[HSE06+D3(BJ)] AsSe in C2/c, #15, at 4.5 gigapascals (remark: doubtful: it includes the strain energy of another functional's geometry): enthalpy with the Cmc21 phase taken as zero = -139.2 meV per atom